transition-state theory on RPBE//r2SCAN+rVV10 run on otherwise hydrogen-terminated Si(001) 2x1 surface, reaction C2H4(g) → C2H4* (addition to dangling bonds; one C atom bonds to each site) at the two atoms of one dimer (bare Si and bare Si), 2.36 nm² cell (remark: r2SCAN+rVV10 missed its lab check on barriers) finished: log10 of the rate of crossing the barrier in s⁻¹ (from the gas at 1 Torr, per free site, 400 °C) = 1.5, log10 of the rate of crossing the barrier in s⁻¹ (from the gas at 1 Torr, per free site, 600 °C) = 1.7, log10 of the rate of crossing the barrier in s⁻¹ (from the gas at 1 Torr, per free site, 800 °C) = 1.8, log10 of the rate of crossing the barrier in s⁻¹ (from the gas at 1 Torr, per free site, 1000 °C) = 1.9